Simulation summary

compound	case	functional	remark	result
bare β-Ga2O3(010)	C atom (in C2H5S; bonded to 2 H, C and S) of reacted EtSH (split into C2H5S (on Ga) and H (on O)), coverage 0.73 per nm²	HSE06 ΔSCF on r2SCAN+rVV10 geometries	not checked against measurements; the surface is metastable, as it has a lower form; other products may be lower	core-level C 1s binding-energy shift (relative to C bonded to 2 H, C and S in gaseous EtSH) -0.53 eV
(0001) face of beta-Si3N4 bearing 6.0 NH2 and 6.0 NH species per square nanometre	C atom (in C10H24MoN3; bonded to N and 3 C; one of 2 alike) of the adsorbed product of the step N-H* + Mo(NtBu)2(NMe2)2 → N-Mo(NtBu)2(NMe2)* + HNMe2, coverage 0.67 per nm²	PBEsol ΔSCF on r2SCAN+rVV10 geometries	not checked against measurements; the product may have lower forms	core-level C 1s binding-energy shift (relative to C bonded to N and 3 C in gaseous Mo(NtBu)2(NMe2)2) -0.81 eV
amorphous Al2O3 surface at a coverage of 7.2 OH per nm²	C atom (bonded to 3 H and O) of intact adsorbed MeOH, coverage 0.90 per nm²	HSE06 ΔSCF on r2SCAN+rVV10 geometries	not checked against measurements; one small patch, and a learned potential made the glass; the surface is metastable, as it has a lower form	core-level C 1s binding-energy shift (relative to C bonded to 3 H and O in gaseous MeOH) 0.09 eV
adsorbate-free Ru (0001) facet	C atom (bonded to 3 H and C) of intact adsorbed SiMe3(OEt), coverage 0.99 per nm²	PBEsol ΔSCF on r2SCAN+rVV10 geometries	not checked against measurements; at best metastable, as a reacted form is lower	core-level C 1s binding-energy shift (relative to C bonded to 3 H and C in gaseous SiMe3(OEt), after adding the adsorbate-free surface's work function) -0.73 eV
bare Rh(111)	C atom (bonded to 2 C and N, and to Rh of the surface) of intact adsorbed aniline, coverage 1.01 per nm²	RPBE ΔSCF on r2SCAN+rVV10 geometries	not checked against measurements	core-level C 1s binding-energy shift (relative to C bonded to N and 2 C in gaseous aniline, after adding the adsorbate-free surface's work function) -0.54 eV
O-covered Ir(111) (0.25 ML, fcc sites, 2×2)	C atom (bonded to 3 H and N; C-N 1.40 Å; one of 2 alike) of intact adsorbed SiMe2(NMe2)2, coverage 0.98 per nm²	r2SCAN ΔSCF on r2SCAN+rVV10 geometries	not checked against measurements	core-level C 1s binding-energy shift (relative to C bonded to 3 H and N in gaseous SiMe2(NMe2)2, after adding the adsorbate-free surface's work function) -0.55 eV; initial-state part of the C 1s shift (relative to C bonded to 3 H and N in gaseous SiMe2(NMe2)2, after adding the adsorbate-free surface's work function) 2.47 eV; final-state (screening) part of the C 1s shift (relative to C bonded to 3 H and N in gaseous SiMe2(NMe2)2, after adding the adsorbate-free surface's work function) -3.02 eV
α-cristobalite SiO2(101) with 4.9 single silanols per nm²	C atom (in C12H15HfO; bonded to 3 C and Hf; one of 2 alike) of the adsorbed product of the step O-Hf(MeCp)2(OMe)* + H2O → O-Hf(MeCp)2(OH)* + MeOH (earlier: Hf(MeCp)2Me(OMe) binds at O-H and loses Me as CH4), coverage 0.61 per nm²	r2SCAN ΔSCF on r2SCAN+rVV10 geometries	not checked against measurements; the product may have lower forms	core-level C 1s binding-energy shift (relative to C bonded to 3 C and Hf in gaseous Hf(MeCp)2Me(OMe)) 0.52 eV; initial-state part of the C 1s shift (relative to C bonded to 3 C and Hf in gaseous Hf(MeCp)2Me(OMe)) 1.04 eV; final-state (screening) part of the C 1s shift (relative to C bonded to 3 C and Hf in gaseous Hf(MeCp)2Me(OMe)) -0.52 eV
adsorbate-free Mo (110) facet	C atom (in C11H13Hf; bonded to 3 H and Hf, and to Mo of the surface) of reacted HfCp2Me2 (split into C11H13Hf (on Mo) and CH3 (on Mo)), coverage 0.89 per nm²	RPBE ΔSCF on r2SCAN+rVV10 geometries	not checked against measurements; other products may be lower	core-level C 1s binding-energy shift (relative to C bonded to 3 H and Hf in gaseous HfCp2Me2, after adding the adsorbate-free surface's work function) -0.48 eV